Simulation summary

rev-vdW-DF2 gives H<sub>2</sub>O(ads) → OH(ads) + H(ads) on Mo(321) at a Cl precoverage of 7.2 nm⁻² (1.11 nm² of surface per periodic cell) a breaking O-H bond distance at the TS of 1.28 Å, a magnitude of the imaginary frequency at the transition state in the rigid-slab approximation of 1405 1/cm, a q<sub>Bader</sub>(ads) at the TS of -0.37 e and a ZPE correction to the forward barrier of -0.18 eV.
rev-vdW-DF2 gives H<sub>2</sub>O(ads) → OH(ads) + H(ads) on Ru(10-15) with 0.6 nm⁻² of preadsorbed para-cymene (1.69 nm² cell, cymene: p-cymene) (remark: the search may have missed a lower arrangement of the layer) a breaking O-H bond distance at the TS of 1.33 Å, a magnitude of the imaginary frequency at the transition state in the rigid-slab approximation of 1310 1/cm, a q<sub>Bader</sub>(ads) at the TS of -0.34 e and a ZPE correction to the forward barrier of -0.22 eV.